* Fe3Al5 in P4/mmm, (110) surface, 6.2 Å film: GGA-PBEsol D(E) averaged from about 0.2 eV below to about 0.2 eV above E_F 0.857 states/eV per atom, electron spin polarization in an energy window around E_F -58.88 %, largest local magnetic moment (spin contribution) 1.698 μB